Calculated properties

Crystal; Space group; Functional; Result
AgTiTe3; P2_1/m; r²SCAN+rVV10; "unscreened Drude plasma energy 2.83 eV; lowest unscreened intraband plasma energy over electric-field directions 2.12 eV; lowest plasmon excitation energy 16.28 eV; −Re(ε)/Im(ε) at a wavelength of 633 nm 0.19; solar absorptivity of the opaque material 52 %; VLT (10 nm film) 47 %"
Ti5NbAl4; P4/mmm; DFT (r2SCAN); "unscreened Drude plasma energy 3.01 eV; lowest unscreened intraband plasma energy over electric-field directions 1.09 eV; lowest plasmon excitation energy 17.04 eV; −Re(ε)/Im(ε) at a wavelength of 633 nm 0.08; solar absorptivity of the opaque material 41 %; VLT (10 nm film) 20 %"
BaSrMgAg; F-43m; DFT (r2SCAN); "unscreened Drude plasma energy 3.98 eV; lowest plasmon excitation energy 8.01 eV; solar absorptivity of the opaque material 41 %; VLT (10 nm film) 37 %; mean ε2 over 800–2500 nm (interband only, no Drude term) 20"
Zr6Tl2H; Fm-3m; DFT (r2SCAN); "unscreened Drude plasma energy 3.19 eV; lowest plasmon excitation energy 15.07 eV; −Re(ε)/Im(ε) at a wavelength of 633 nm 0.10; solar absorptivity of the opaque material 40 %; VLT (10 nm film) 25 %; mean ε2 over 800–2500 nm (interband only, no Drude term) 48"
Ti2V3Mo4; P-3m1; DFT (r2SCAN); "unscreened Drude plasma energy 4.64 eV; lowest plasmon excitation energy 11.04 eV; −Re(ε)/Im(ε) at a wavelength of 633 nm 0.04; solar absorptivity of the opaque material 33 %; VLT (10 nm film) 15 %; spectral width of the hyperbolic regime 0.00 eV"
WAlSi; I4mm; DFT (r2SCAN); "unscreened Drude plasma energy 3.84 eV; lowest unscreened intraband plasma energy over electric-field directions 3.04 eV; lowest plasmon excitation energy 20.87 eV; interband absorption onset energy 0.56 eV; solar absorptivity of the opaque material 55 %; VLT (10 nm film) 44 %"
Mg2Pd2CuZn5; P4/mbm; DFT (r2SCAN); "unscreened Drude plasma energy 5.71 eV; lowest unscreened intraband plasma energy over electric-field directions 5.44 eV; lowest plasmon excitation energy 11.56 eV; −Re(ε)/Im(ε) at a wavelength of 633 nm 1.7; solar absorptivity of the opaque material 21 %; VLT (10 nm film) 30 %"
InGa14Al; Amm2; DFT (r2SCAN); "unscreened Drude plasma energy 10.18 eV; lowest unscreened intraband plasma energy over electric-field directions 9.78 eV; lowest plasmon excitation energy 13.54 eV; −Re(ε)/Im(ε) at a wavelength of 633 nm 3.3; solar absorptivity of the opaque material 7 %; VLT (10 nm film) 8 %"